Computed values

monoclinic ZrO2 (space group P21/c), Ti on Zr's site next to a vacancy of O, charge -1, spin 1/2, on the O site with 3 Zr at a mean 2.09 Å, about C1 symmetry, nucleus: Zr with 6 O at 2.04 to 2.29 Å, 3.85 Å from the atom with the most spin; PBEsol on HSE06 geometries (remark: not checked against measurements; the sign means little, as η is near 1); ⁹¹Zr nuclear quadrupole coupling constant (NQCC) 39.5 MHz